Simulation summary

formula  space group  system  functional  remark  result
Nb₅Ga₃  #140  (101) facet, 11.3 Å thick film  BEEF-vdW  -  workfunction 4.17 eV
Sc7Cl12  R-3  Y substituting for Sc (6-fold site), 1 in 14  HSEsol  -  near-Fermi-level density of states (DOS, window half-width ≈ 0.4 eV) 0.452 states/eV per atom
SrPtIn  #198  (001) facet, 3.5 Å thick film  DFT-LDA  -  workfunction 3.88 eV
HfZr₂CrN₄  #119  neutral Hf vacancy, 32-atom simulation cell  BLYP  doubtful  total magnetic moment per cell 10.44 Bohr magnetons